DFT results

When indium phosphide (InP) (F-43m) (uniaxial strain ⊥ (111), zero transverse strain) is calculated with r²SCAN, the dilatation at 18% applied strain in tension is 18.0 %.
When an O atom (neighbours Ga at 1.83 Å (which has 3 O), Zn at 1.99 Å (4 O), Zn at 2.17 Å (5 O), Zn at 2.29 Å (5 O); 2.86 Å from the defect) at an O vacancy (charge +1; the missing O was bonded to 1 Ga and 3 Zn; nearest metals Ga at 1.5 Å, Zn at 1.9 Å, Zn at 2.2 Å, Zn at 2.3 Å and Zn at 3.4 Å) in amorphous gallium zinc oxide with an atomic Ga:Zn ratio of 1:5 is calculated with r²SCAN (remark: not checked against measurements; a learned potential made the glass; this form is never the stable one in HSE06), the A_iso(¹⁷O) is -35.1 MHz, the smallest-magnitude ¹⁷O A-tensor principal component is -21.2 MHz, the ¹⁷O hyperfine tensor eigenvalue of second-largest magnitude is -21.3 MHz and the ¹⁷O HFC tensor principal value of greatest magnitude is -63.0 MHz.
We ran r2SCAN+rVV10 on wurtzite AlN with Gd on 33.3% of the cation sites ((0001) film at +2% biaxial strain, one quasi-random Al32Gd16N48 cell, uniform polarization reversal through the layered hexagonal structure) (remark: this method missed its lab check; real films switch at far lower fields) and found that its intrinsic switching field from the maximum slope of the energy path, forward is 26.8 MV/cm and its backward intrinsic coercive field (maximum-slope estimate from the switching path) is 27.2 MV/cm.
When slip along [010] on the (001) plane of titanium disilicide (TiSi2) (Fddd) (2.13 Å gap between the atomic planes sheared past each other, unit cell with b < a < c) is calculated with RPBE on r2SCAN geometries (remark: not checked against measurements), the unstable SFE with out-of-plane relaxation only is 1839 mJ/m².
When the aqueous cleavage of the Ge-H bond of Ge(SiH3)(OH)2-H (a cluster model of SiGe) by water (3 further explicit waters, in pure water, associative path) is calculated with PBE0-D3(BJ)/SMD//B3LYP-D4 (remark: this method missed its lab check; ωB97M-V's barriers for Ge and SiGe are far above those from measured etch rates), the Gibbs free energy barrier at 25 °C (largest rise from the reactants or any preceding minimum) is 127.4 kJ/mol and the log10 of the Eyring rate constant per bond (s⁻¹) in pure water at 25 °C is -9.5.
We ran r²SCAN on a freestanding 0.57-nm-thick (110)-oriented thin film of copper dialuminide (CuAl2) (I4/mcm) (ordered oxygen adsorption at 4.9 atoms/nm² on the upper face of a slab of 5 atomic planes, each side ending in Al initially 1.35 Å from the Al plane beneath, conduction along [001] at 300 K) (remark: not checked against measurements) and found that its ballistic conductance per width G/W at -0.2 eV relative to the Fermi level is 2.19 G₀/nm, its ballistic conductance per width G/W at -0.1 eV relative to the Fermi level is 2.23 G₀/nm, its ballistic conductance per width G/W at +0.1 eV relative to the Fermi level is 3.55 G₀/nm and its ballistic conductance per width G/W at +0.2 eV relative to the Fermi level is 4.29 G₀/nm.
We ran scalar-relativistic LDA on an isolated pair of neutral Sc and Zn atoms (lowest electronic state found, relative to the separate atoms) (remark: not checked against measurements) and found that its interaction potential at an internuclear distance of 1.1 Å is 54.34 eV, its interaction potential at an internuclear distance of 1.2 Å is 35.36 eV, its interaction potential at an internuclear distance of 1.3 Å is 23.27 eV, its interaction potential at an internuclear distance of 1.4 Å is 15.52 eV, its interaction potential at an internuclear distance of 1.5 Å is 10.40 eV and its interaction potential at an internuclear distance of 1.6 Å is 6.938 eV.
We ran r2SCAN+rVV10 with HSE06 band edges on a Ru-for-Al substitution in In3AlAs4 (indium aluminum arsenide) (P-43m) (chemically ordered alloy, elemental reservoirs (Δμ_i = 0 for all species)) (remark: not checked against measurements) and found that its formation energy with the Fermi level at midgap is 2.52 eV and its q minimizing the formation energy E_f(q) at E_F = E_g/2 above the VBM is 1 e.
When a polar o-phase (Pca21) HfO2 (101) film with 8 layers of metal ions and vacuum on both sides (polar c axis, coverage of 3 HF per 36 Å² on each face) is calculated with r2SCAN on r2SCAN+rVV10 geometries (remark: not checked against measurements; includes the effect of the field from its faces' net charge; it may have no barrier to the lower form; only metastable), the surface excess energy per unit area relative to the parent crystal and gaseous HF at 0 K, averaged over both sides is -0.541 J/m^2, the E_rel w.r.t. monoclinic P21/c bulk and HF(g) at 0 K is -91.9 meV per cation and the E_ads per HF on the clean slab (negative if exothermic) is -1.998 eV.
We ran ωB97M-V//ωB97X-D3(BJ) on the gas-phase dissociation Co(CO)2 → Co(CO) + CO (remark: not checked against measurements; the double hybrid and the other functionals disagree; spin-contaminated) and found that its BDE at 0 K is 1.59 eV.
We ran RPBE//r2SCAN+rVV10 on the etch step (*Si)GeH2Cl + HF(g) + H2O(g) → *SiH + GeH2ClF(g) + H2O(g) (HF breaking the last Ge-Si back bond, with H2O as the proton's relay) on mono-H-terminated Si(111), one H per top-layer Si (lateral cell area of 1.15 nm²) (remark: not checked against measurements) and found that its pre-reaction coadsorption energy of both molecules, negative when bound is -0.35 eV, its reaction energy from the separated reactants to the separated products is -0.35 eV, its ΔE_rxn (separated reactants → adsorbed products, before desorption) is -0.21 eV and its E_des of both gaseous products is -0.14 eV.
We ran r2SCAN+rVV10//rev-vdW-DF2 on an adlayer of NH2 on Pt(111) (1.29 nm² cell) (remark: the surface itself rearranges) and found that its E_f per adsorbate at 7.8 nm⁻² (average, referenced to NH3(g) and H2(g)) is 0.11 eV.
We ran r²SCAN on Pca2₁ Hf0.5Zr0.5O2 with 6.25% La on cation sites, compensated by vacancies on 1.56% of O sites ((001) thin film, in-plane biaxial strain -1%, one Hf15Zr15La2O63 quasirandom supercell, homogeneous ferroelectric switching along the Pbcm path in which O²⁻ penetrates the cation planes) (remark: not checked against measurements) and found that its polarization reversal barrier is 144.3 meV per formula unit, its energy of the switched state referenced to the as-built state, dopants staying on the same sites is 5.1 meV per formula unit and its spontaneous polarisation along c, taken as half the switched charge is 65.9 μC/cm2.
We ran PBEsol ΔSCF on r2SCAN geometries on a Si atom (bonded to 4 O at 1.60 to 1.62 Å; 5.2 Å into the amorphous SiO2 from the electrode's outer plane) in a stack of amorphous SiO2 film with Mo(110) top and bottom electrodes and 1.8 × 10¹⁴ cm⁻² of extra oxygen (remark: atoms' shifts narrowly missed their lab check; one small model of the interface; the stack has a lower, rebuilt form; the oxide's binding energies are probably too high) and found that its silicon 2p photoelectron binding energy E_b below the Fermi level, calibrated to one experimental reference line is 103.42 eV.
We ran transition-state theory with Eckart tunneling on PBE0-D3(BJ)//ωB97X-D3(BJ) on the MoO2I2 + SiH3N(CH3)2 → MoO2(N(CH3)2)I + SiH3I metathesis in the gas phase (remark: not checked against measurements) and found that its log10(k_∞/cm³ molecule⁻¹ s⁻¹) at 100 °C is -21.2, its log10(k_∞/cm³ molecule⁻¹ s⁻¹) at 200 °C is -20.1, its log10(k_∞/cm³ molecule⁻¹ s⁻¹) at 300 °C is -19.4 and its log10(k_∞/cm³ molecule⁻¹ s⁻¹) at 400 °C is -18.9.
We ran r2SCAN+rVV10 on vacancy-compensated Yb-doped ZrO2 (monoclinic, P21/c) with 12.5% Yb on cation sites and 3.12% vacancies on O sites (fully relaxed, single Zr28Yb4O62 SQS) (remark: not checked against measurements) and found that its mean electronic dielectric constant is 4.72.
When a Sn atom (in C6H18N3Sn; bonded to 3 N, and to Co and 2 Si of the surface) of reacted Sn(NMe2)4 (split into C6H18N3Sn (on Co and Si) and C2H6N (on Si)) on clean CoSi2(111) surface with Si–Co–Si trilayer termination (adsorption density 0.91 nm⁻²) is calculated with RPBE ΔSCF on r2SCAN+rVV10 geometries (remark: its lab check passed, but had no case like this; its calibration, in a metal, may not carry over; other products may be lower), the binding energy of the Sn 3d5/2 photoemission line (zero at the Fermi level, calibrated using one measured line) is 485.97 eV.
We ran RPBE on r2SCAN geometries on a neutral Ti vacancy in RuTi (Pm-3m) (remark: not checked against measurements) and found that its E_form vs. elemental bulk Ti is 3.38 eV.
When a freestanding 3.05-nm-thick (001)-oriented thin film of titanium aluminide (TiAl) (P4/mmm) (indices of the four-atom cell, 15 atomic layers, both faces Al-terminated, 300 K, current along [100]) is calculated with PBEsol on rescaled r2SCAN geometries (remark: not checked against measurements), the ballistic conductance normalised to width is 29.5 G₀/nm, the Sharvin conductance per unit cross section G_Sh/A is 0.756 ×10¹⁵ S/m², the ballistic conductance per unit area normalised by its bulk value is 0.845 and the bulk-normalized conductivity (CRTA, same τ as bulk) is 0.757.
When a (001)-oriented SrRuO3/P4mm-PbTiO3/SrRuO3 heterostructure with SrO-terminated electrodes under short-circuit boundary conditions (17 cation planes thick, ending in TiO2, cubic perovskite SrRuO3 strained to fit the film, abrupt single-domain model, with Sn in place of all the outermost cations at its top interface, polarized toward the top interface) is calculated with r2SCAN+rVV10 (remark: not checked against measurements; a band edge is near the Fermi level in r2SCAN+rVV10, so carriers may spill into the film), the out-of-plane polarization at the film center normalized to the bulk value is 40 %.
We ran collision theory for hard spheres 5 Å across on the gas-phase oxidative addition Ir(Me-amd)(CO) + HCl → IrH(Me-amd)Cl(CO) (Me-amd: N,N'-dimethylacetamidinate) (remark: not checked against measurements; no saddle was found, and the real rate may be far lower; may be far slower at low pressure) and found that its log10 rate constant (upper bound, cm3 molecule-1 s-1, 100 °C, high-P limit) is -9.4, its log10 rate constant (upper bound, cm3 molecule-1 s-1, 200 °C, high-P limit) is -9.4, its log10 rate constant (upper bound, cm3 molecule-1 s-1, 300 °C, high-P limit) is -9.3 and its log10 rate constant (upper bound, cm3 molecule-1 s-1, 400 °C, high-P limit) is -9.3.
We ran B2GP-PLYP-D3(BJ)//ωB97X-D3(BJ) on the gas-phase dissociative ionization e⁻ + Cu(NMe2) → Cu⁺ + NMe2 + 2 e⁻ (remark: not checked against measurements) and found that its thermodynamic threshold energy at 0 K is 9.76 eV.
When the gas-phase addition MoOF4 + BH3 → MoH(BH2O)F4 is calculated with CCSD(T)//ωB97X-D3(BJ) (remark: not checked against measurements; a species has a lower, rearranged form), the ΔH_rxn at 298 K is 30.5 kJ/mol.
When SiH2I2 on Ni/Si-terminated NiSi(111) is calculated with r2SCAN+rVV10//rev-vdW-DF2 (remark: the same calculation in rev-vdW-DF2 missed its lab check; some starts fell apart, so it may be short-lived), the ΔE_ads (negative for stable adsorption) is -0.73 eV and the E_f [HI(g)/SiH4(g)/H2(g) reference] is -2.13 eV.
When the reaction Hf(NEtMe)4 → Hf(NEtMe)3* + NEtMe* (with further changes of bonds; Hf(NEtMe)4 = tetrakis(ethylmethylamido)hafnium) on hydroxylated m-ZrO2(-111), bridging OH coverage 4.5 nm⁻² (1.33 nm² slab cell, gas phase at 10 Pa) is calculated with transition-state theory on optB88-vdW//r2SCAN+rVV10 (remark: r2SCAN+rVV10 missed its lab check on sticking probabilities; a higher saddle may lie on the way; an upper limit; includes a rearrangement of the surface; no saddle was found; other bonds change too), the log10 of the site-normalised net rate (s⁻¹) at 150 °C, parallel reactions not considered is 4.1, the log10 of the site-normalised net rate (s⁻¹) at 250 °C, parallel reactions not considered is 4.1, the log10 of the site-normalised net rate (s⁻¹) at 350 °C, parallel reactions not considered is 4.0 and the log10 of the site-normalised net rate (s⁻¹) at 450 °C, parallel reactions not considered is 4.0.
We ran RPBE on rescaled r2SCAN geometries on interstitial S in Mo (Im-3m) (most stable site, S next to 6 Mo, S taken from H2S with release of H2) (remark: not checked against measurements) and found that its heat of solution without zero-point correction is 4.18 eV and its solution energy including r2SCAN zero-point energy is 4.13 eV.
When sphalerite-type AlN with Er occupying 16.7% of the cation sublattice (fully relaxed, single Al40Er8N48 SQS) is calculated with HSE06 on r2SCAN+rVV10 geometries (remark: not checked against measurements; 4f levels left out), the ΔE_v relative to wurtzite (anion alignment) is -0.04 eV and the shift of the conduction band minimum from its wurtzite-phase value, referenced to the anions is -0.68 eV.
When solid W(C9H12)(CO)3 (C9H12 has SMILES [CH2-]CCC[c-]1cccc1) (4 formula units per primitive cell of the P21/c molecular crystal) is calculated with r2SCAN-D4//rev-vdW-DF2 (remark: the same calculation in rev-vdW-DF2 missed its lab check on differences between like compounds), the static sublimation energy without vibrational contributions is 100.2 kJ/mol, the latent heat of sublimation at 298 K, estimated by subtracting 2RT from the static energy is 95.3 kJ/mol and the D4 dispersion correction to the static sublimation energy is 58.3 kJ/mol.
We ran rev-vdW-DF2 + harmonic transition-state theory on C ingress at the Si-terminated (011) face of PtSi (axes b < a < c, 1.3 C atoms/nm², from its most stable site on the surface to that up to 2.37 Å deep) (remark: not checked against measurements; the saddle leads to a state with a displaced host atom) and found that its base-10 logarithm of the rate constant in s⁻¹ at 200 °C is -0.8, its base-10 logarithm of the rate constant in s⁻¹ at 300 °C is 1.5 and its base-10 logarithm of the rate constant in s⁻¹ at 400 °C is 3.2.
When the CH3C(CH2)C(CH2)CH2/Ru(10-15) adsorption system is calculated with RPBE//rev-vdW-DF2 (remark: the same calculation in rev-vdW-DF2 missed its lab check), the ΔE_f [CH4(g)/H2(g) reference] is 5.39 eV.
We ran transition-state theory on HSE06-D3(BJ)//r2SCAN+rVV10 on the reaction Ru(tmm)(CO)3 → Ru(tmm)(CO)2* + CO (Ru(tmm)(CO)3 = tricarbonyl(trimethylenemethane)ruthenium) on amorphous WO3 with 4.1 OH per nm² (a model of tungsten's native oxide) (1.46 nm² cell, gas at 10 Pa) (remark: r2SCAN+rVV10 missed its lab check on sticking probabilities; one patch of a glass that a learned potential made; with estimated vibrations) and found that its log10(k/s⁻¹) from the adsorbed state at 250 °C is -3.2.
When hydrolysis of the Si–O bond in Si(OH)3-OSn(OH)3 (tin silicate cluster model) by water in aqueous solution (associative pathway in pure water, 3 extra explicit H2O) is calculated with r2SCAN-D4/SMD//B3LYP-D4 (remark: this method missed its lab check; the change with temperature is unreliable; the metal has fewer neighbors than in many solids, so may react far more easily than its film; the metal may hold too few waters; forms with a further bridge, which can be much lower, were left out), the log10 of the Eyring rate constant per bond (s⁻¹) in pure water at 80 °C is 3.6 and the log10 of the Eyring rate constant per bond (s⁻¹) in pure water at 160 °C is 5.2.